H_i point defect near the interface of a-Al$_{2}$O$_{3}$ on a-In$_{3}$GaZn$_{2}$O$_{8}$, distance to interface 2 = 6.8 Å, in a-In$_{3}$GaZn$_{2}$O$_{8}$, CN(O) = 1 at q = +1, CN(In) = 1 and CN(Zn) = 1 at q = -1, E$_{F}$ - E$_{VBM}$(a-In$_{3}$GaZn$_{2}$O$_{8}$) = 0, μ referenced to H$_{2}$ molecules | r²SCAN (remark: one site in one model; its depth differs with its charge; not checked against measurements) | formation energy (charge -1): 2.44 eV